Simulation summary

compound & system & theory & remark & result \\
\hline
amorphous In-Zn oxide (In:Zn = 1:1) & In atom (bonded to 6 O at 2.11 to 2.36 Å), defect-free, quenched sample 3 & HSE06 on r2SCAN geometries & such values missed their lab check, which had only other elements; a learned potential made the glass & quadrupole coupling constant C_Q of ¹¹⁵In 215 MHz \\
gas-phase dissociative ionization e⁻ + SnMe3(OAc) → SnMe2(OAc) + CH3⁺ + 2 e⁻ & - & ωB97M-V//ωB97X-D3(BJ) & not checked against measurements & thermodynamic threshold energy at 0 K 12.72 eV \\
silicon (Si) & vacancy–Zn defect pair ($\mathrm{v_{Si}}$–$\mathrm{Zn_{Si}}$), total magnetic moment 0 μB for q = 0 and 1 μB for q = -1 & HSE06 hybrid DFT & it has rearranged away from the named sites; such values missed their lab check & PL FWHM (0 K, electron capture, initial charge 0) 0.06 eV; spectral width of the emission at T = 0 K (h⁺ capture, initial q = -1) 0.07 eV \\
the aqueous equilibrium [Hf(OH)6]²⁻ + C2H4O2 ⇌ [Hf(C2H3O2)(OH)5]²⁻ + H2O & ligand, in any protonation state: acetate & r2SCAN-D4/SMD//B3LYP-D4 with no outer waters & not checked against measurements, and ωB97M-V/SMD's mean absolute error on binding constants is 8.1 log units & log K$_{eq}$ at 25 °C 6.4 \\
H_i in a-In-Ga-Zn-O (In:Ga:Zn = 4:1:1) & structure 5, 174 atoms per cell & r2SCAN meta-GGA & a learned potential made the glass; not checked against measurements & site-averaged energy over all O sites above the lowest-energy form found, q = +1 0.88 eV; spread (standard deviation) of the site energies over all O sites, charge state +1 0.36 eV \\
elementary step BI(ads) + H(ads) → HI(ads) + B(ads) on Mo(110) & - & optB88-vdW//rev-vdW-DF2 & not checked against measurements & reaction energy for separately adsorbed reactants and products 1.47 eV \\
shorted metal-ferroelectric-metal structure of Pca2_1 ZrO$_{2}$(001) with O-terminated IrO$_{2}$(100) as top and bottom electrodes & 8 cation planes thick, rutile IrO2 strained to fit the film, single domain, polarization counted from cubic fluorite, polarity named as it started, planes counted from the interface that the polarization points away from & r2SCAN+rVV10 & not checked against measurements; the film didn't stay uniform, so its phase and any polarization are only the starting ones; an electrode reconstructed; an interface reacted & mean net Bader charge on the cations of cation layer 1 2.65 e; mean net Bader charge on the cations of cation layer 2 2.68 e; mean net Bader charge on the cations of cation layer 3 2.68 e; mean net Bader charge on the cations of cation layer 4 2.68 e; mean net Bader charge on the cations of cation layer 5 2.68 e; mean net Bader charge on the cations of cation layer 6 2.68 e \\
gas-phase reaction Ni(CO)3(PH3) → Ni(CO)2(PH3) + CO & - & a collision-limit estimate on CCSD(T)//PBE0-D3(BJ) & not checked against measurements; the program warned about an electronic state & log10 of an upper bound on the high-pressure rate constant in s⁻¹ at 200 °C 4.2; log10 of an upper bound on the high-pressure rate constant in s⁻¹ at 300 °C 6.7; log10 of an upper bound on the high-pressure rate constant in s⁻¹ at 400 °C 8.4 \\
amorphous multicomponent oxide with In, Ga and Zn cations in a mole ratio of 5:1:3 & O atom (bonded to 2 In, 1 Ga and 1 Zn; 2.79 Å from the defect) at an O vacancy (charge +2; the missing O was bonded to 2 In and 1 Zn; nearest metals Zn at 2.0 Å, In at 2.4 Å, In at 2.5 Å, In at 3.4 Å and In at 3.5 Å) & LAK on r2SCAN geometries & such values missed their lab check; a learned potential made the glass & ¹⁷O QCC (C_Q) 3.56 MHz \\
isolated neutral N–La atom pair & lowest-energy electronic solution found, classical scattering integral over the repulsive part of the pair potential, energy as E$_{CM}$ & scalar-relativistic CCSD(T) & not checked against measurements & diffusion cross-section Q⁽¹⁾ at E = 100 eV 2.99 Å²; diffusion cross-section Q⁽¹⁾ at E = 300 eV 1.82 Å²; diffusion cross-section Q⁽¹⁾ at E = 1000 eV 0.871 Å²; diffusion cross-section Q⁽¹⁾ at E = 3000 eV 0.394 Å² \\
the gas-phase reaction TiF3Cl → TiF2Cl + F & - & a collision-limit estimate on ωB97M(2)//PBE0-D3(BJ) & not checked against measurements & log10 of an upper bound on the high-pressure rate constant in s⁻¹ at 200 °C -42.0; log10 of an upper bound on the high-pressure rate constant in s⁻¹ at 300 °C -31.6; log10 of an upper bound on the high-pressure rate constant in s⁻¹ at 400 °C -24.3 \\
amorphous In-Ga-Zn oxide (In:Ga:Zn = 1:2:1) & O atom (neighbours Ga at 1.86 Å (which has 4 O), Zn at 1.99 Å (4 O), In at 2.24 Å (5 O)), defect-free, quenched sample 3, 1 eV broadening, energy scale calibrated to ZnO's measured peak & LAK with a full core hole on r2SCAN geometries & not checked against measurements; a learned potential made the glass & O K-edge XANES peak height (absolute cross section, peak 1 of 2) 1.20 Mb; cross section at the 2nd of 2 maxima in the O K-edge NEXAFS 0.77 Mb \\